First-principles data

| formula | space group | system | method | remark | net spin moment [μB per atom] |
|---|---|---|---|---|---|
| KRbMnF5 | Pmmm, No. 47 | - | CAM-B3LYP | - | 0.5 |
| Ti9Mn3CN2 | P-3m1, No. 164 | - | r²SCAN | - | 0.5 |
| Pt2VTeSe5 | Cm, No. 8 | - | optPBE-vdW | doubtful: it relaxed to a cell whose proportions differ from the given one's by over 8% | 0.1 |
| ZnMnGe | P4/nmm | - | PBEsol | not the ground state | 0.6 |
| MoInF6 | Fm-3m | - | PBEsol | - | 0.4 |
| K3Ni2ZnF9 | P6_3/mmc, No. 194 | - | r²SCAN | - | 0.3 |
| HfZr3VO10 | R3m, No. 160 | - | r²SCAN | - | 0.1 |
| Pb2MnWO6 (lead manganese tungstate) | C2/m, No. 12 | two-up, one-down spin sequence | r²SCAN | - | 0.2 |
| TiFe4In | F-43m, No. 216 | +2.4% (111) biaxial strain, out-of-plane dimension fixed | OFR2 | doubtful | 1.1 |
| FeGeO3 (iron metagermanate) | Cmcm, No. 63 | - | r²SCAN | - | 0.8 |
| perovskite manganese metatitanate | - | - | AK13 | not the ground state | 1.0 |
| Eu2MnH6 | P-3m1, No. 164 | - | PBEsol+U+SOC | - | 1.7 |